1. silicon carbide (SiC) [F-43m, no. 216], substitutional P on the C site at the Si-core 90° Shockley partial, Burgers vector 1/6⟨112⟩, line along ⟨110⟩, glide plane (111), core structure: glide set, with the double-period reconstruction, one defect per 12.3 Å of line: HSE06 on r2SCAN geometries (remark: the same calculation in r2SCAN missed its lab check in Si) defect–dislocation interaction energy, attraction counted as positive, Fermi energy 0.64 eV above the valence band edge 1.58 eV, defect–dislocation interaction energy, attraction counted as positive, Fermi energy 2.23 eV above the valence band edge 1.58 eV